{"compound": "non-crystalline GaF3", "system": "ligand transfer F* + SiCl2(CH3)2 → Cl* + SiFCl(CH3)2, which hands Cl to a top Ga atom (originally bonded to 5 F), periodic surface cell, 1.39 nm² in area", "method": "r2SCAN+rVV10", "remark": "one site of one small amorphous model", "length of the new Cl-Ga bond in the product [Å]": 2.08}